When a neutral I vacancy (next to 2 Ga, 3 K and 1 Na) in K2NaGaI4 (P2/m) (32-atom cell, from the pure elements) is calculated with DFT (r2SCAN), the formation energy is 3.3 eV. We ran DFT (r2SCAN) on Ti_Sn× in TiAu₂Sn (P4/mmm, #123) (32 atoms per supercell, pure elements as reference) and found that its formation energy is -0.4 eV. We ran optPBE-vdW on Fe_Ti× (site 2 of 2) in Ti₃FePd₁₂ (P6̄m2, #187) (48 atoms per supercell, pure elements as reference) (remark: doubtful: it includes the strain energy of another functional's geometry) and found that its formation energy is 2.3 eV. We ran DFT (r2SCAN) on Geᵢ× in Ge₁₁Si (P1, #1) (Ge-rich case, periodic cell with 36 atoms) (remark: doubtful) and found that its formation energy is 4.5 eV. When a neutral La vacancy (8-fold site) in La3Ir3Ga2 (P21/m) (32-atom cell, from the pure elements) is calculated with DFT (r2SCAN), the formation energy is 3.3 eV. We ran PET-MAD-S 1.6+D3(BJ) (machine-learned potential) on v_P× in antimony phosphide (SbP) (R3m, #160) (Sb-rich case, periodic cell with 32 atoms) and found that its formation energy is 1.0 eV. We ran DFT (r2SCAN) on v_Y× in YCu₂Ga₂ (I4/mmm, #139) (25 atoms per supercell, pure elements as reference) and found that its formation energy is 4.4 eV. We ran hybrid DFT (HSE06) on a neutral Ge-on-Mg antisite in MgRuCoGe (F-43m) (32-atom cell, from the pure elements) (remark: doubtful: it includes the strain energy of another functional's geometry) and found that its formation energy is -0.9 eV. We ran DFT (r2SCAN) on v_Sn× (site 2 of 2) in La₈Sn₅Te (I4̄, #82) (28 atoms per supercell, pure elements as reference) and found that its formation energy is 3.3 eV. We ran rVV10 on v_Se× (site 2 of 3) in ordered W₀.₇₅Mo₀.₂₅Se₀.₇₅Te₁.₂₅ (Cm, #8) (24 atoms per supercell, pure elements as reference) and found that its formation energy is 3.1 eV. When a neutral Se vacancy (site 1 of 6) in TaSn3S2Se6 (P3m1) (48-atom cell, from the pure elements) is calculated with rVV10, the formation energy is 1.8 eV. We ran DFT (r2SCAN) on Ga_Sc× (next to 4 Ga, 1 Pd and 3 Rh) in Sc₄RhPdGa₂ (R3̄m, #166) (32 atoms per supercell, pure elements as reference) and found that its formation energy is 1.0 eV. We ran rev-vdW-DF2 on I_Br× in Cs₂SnBr₄I₂ (I4/mmm, #139) (36 atoms per supercell, pure elements as reference) (remark: doubtful: it includes the strain energy of another functional's geometry) and found that its formation energy is 0.4 eV. When a neutral Sn vacancy in a sheet of TiSnS3Se (36-atom cell, from the pure elements) is calculated with optB88-vdW (remark: doubtful: it includes the strain energy of another functional's geometry), the formation energy is 1.8 eV. We ran DFT (r2SCAN) on Ge_Se× in ordered GeS₀.₄Se₀.₂Te₀.₄ (P1, #1) (50 atoms per supercell, pure elements as reference) (remark: doubtful: it includes the strain energy of another functional's geometry) and found that its formation energy is 1.3 eV. When v_As× in tin arsenide (SnAs) (I4mm, #107) (Sn-rich case, periodic cell with 32 atoms) is calculated with DFT (r2SCAN), the formation energy is 1.0 eV. We ran SCAN on Sn_Mg× (next to 1 Ga, 10 Mg and 1 Sn) in Mg₁₄GaSn (P6̄m2, #187) (32 atoms per supercell, pure elements as reference) (remark: doubtful: it includes the strain energy of another functional's geometry) and found that its formation energy is -0.3 eV. We ran r²SCAN+D3(BJ)-ATM on Scᵢ× in CaSc₂In₉ (P4/mmm, #123) (24 atoms per supercell, pure elements as reference) and found that its formation energy is 1.9 eV. When a neutral Cu interstitial in Rb2OsF6 (P-3m1) (27-atom cell, from the pure elements) is calculated with DFT (PBEsol), the formation energy is 2.3 eV. We ran r²SCAN+SOC on a neutral Ta vacancy (next to 4 Mo and 4 Ta) in Ta2WMo2 (Fmm2) (35-atom cell, from the pure elements) (remark: doubtful: it includes the strain energy of another functional's geometry) and found that its formation energy is 3.9 eV. When C_N× in C₃N (Cmmm, #65) (C-rich case, periodic cell with 32 atoms) is calculated with rev-vdW-DF2 (remark: doubtful: it includes the strain energy of another functional's geometry), the formation energy is 3.3 eV. We ran r²SCAN+D3(BJ)+SOC on Hf_Zr× (site 2 of 4) in ordered Hf₀.₂Zr₀.₈Se₁.₄Te₀.₆ (P3m1, #156) (45 atoms per supercell, pure elements as reference) (remark: doubtful: it includes the strain energy of another functional's geometry) and found that its formation energy is 0.2 eV. We ran hybrid DFT (HSE06) on Va_N× in AcZn₂VN₄ (I4̄2m, #121) (32 atoms per supercell, pure elements as reference) (remark: doubtful: it includes the strain energy of another functional's geometry) and found that its formation energy is 2.4 eV. We ran r²SCAN+SOC on a neutral Mg vacancy in Mg3Y3IrCuZn (P3) (27-atom cell, from the pure elements) (remark: doubtful: it includes the strain energy of another functional's geometry) and found that its formation energy is 1.6 eV. When Zrᵢ× in ordered Zr₀.₂Ti₀.₈S₂ (P3̄m1, #164) (45 atoms per supercell, pure elements as reference) is calculated with BEEF-vdW (remark: doubtful: it includes the strain energy of another functional's geometry), the formation energy is -2.6 eV. We ran MACE-MPA-0 (machine-learned potential) on v_O× in Sc₃NbO (Pm3̄m, #221) (40 atoms per supercell, pure elements as reference) and found that its formation energy is 6.2 eV. We ran hybrid DFT (HSE06) on a neutral B vacancy (site 1 of 4) in B2NP (R3m) (32-atom cell, from the pure elements) (remark: doubtful: it includes the strain energy of another functional's geometry) and found that its formation energy is 3.7 eV. We ran DFT (PBEsol) on Sr_Ca× in SrCaNI (R3m, #160) (28 atoms per supercell, pure elements as reference) and found that its formation energy is 0.2 eV. We ran PET-MAD-S 1.6 (machine-learned potential) on v_Ga× in LaCu₃Ga₄ (P4/mmm, #123) (32 atoms per supercell, pure elements as reference) and found that its formation energy is 1.5 eV. When v_B× in CuB₂SnO₆ (P1̄, #2) (30 atoms per supercell, pure elements as reference) is calculated with DFT (r2SCAN), the formation energy is 10.2 eV. When a neutral Hf vacancy in Hf3Ti2Pt3 (P63/mcm) (32-atom cell, from the pure elements) is calculated with PET-MAD-S 1.6 (machine-learned potential), the formation energy is 3.5 eV. We ran r²SCAN+rVV10 on v_O× (site 1 of 8) in Mg₃Ga₂GeO₈ (Cm, #8) (28 atoms per supercell, pure elements as reference) and found that its formation energy is 5.0 eV.